Crystal  Symmetry  Theory  Calculated energy band gap [eV]
LiVF4  P2_1/c  hybrid DFT (HSE06)  3.58